DFT results

r2SCAN+rVV10 run on AlMe3 adsorbed on fluorinated wurtzite ZnO(0001), with 5.6 bridging F per nm², coverage 0.92 per nm², intact (remark: the slab has an unscreened polarization field; at best metastable, as a reacted form is lower in r2SCAN+rVV10; a bond of the surface opens) finished: shortest adsorbate–surface C–Zn distance = 2.27 angstrom, shortest adsorbate–surface Al–F distance = 1.76 angstrom, largest adsorption-induced change in Al-C bond length = 0.106 angstrom
r2SCAN+rVV10 run on AlEt3 adsorbed on bare amorphous InGaZnO4, coverage 0.86 per nm², intact (remark: one small patch, and a learned potential made the glass; at best metastable, as a reacted form is lower in r2SCAN+rVV10) finished: shortest adsorbate–surface C–Zn distance = 2.09 angstrom, shortest adsorbate–surface Al–O distance = 1.82 angstrom, largest adsorption-induced change in Al-C bond length = 0.312 angstrom, largest adsorption-induced change in C-H bond length = 0.014 angstrom